Calculated properties

| crystal | case | method | remark | E_TS − E(separated reactants) [eV] | activation energy from the adsorbed state [eV] | transition-state energy difference between the inhibited and uninhibited surfaces (inhibited − uninhibited, each at its best site) [eV] | energy change of reaction from isolated reactants to adsorbed products [eV] |
|---|---|---|---|---|---|---|---|
| clean Cu(111) | reaction AlMe2(OiPr) → AlMe(OiPr)* + Me* (AlMe2(OiPr) = isopropoxodimethylaluminium) at a full inhibitor layer of butanethiol (bound by BuSH → C4H9S* + ½ H2; 6.1 per nm²), less one molecule per cell,, simulation cell cross-section 1.48 nm² | optB88-vdW//r²SCAN+rVV10 | not checked against measurements | 0.59 | 1.54 | 1.38 | -0.42 |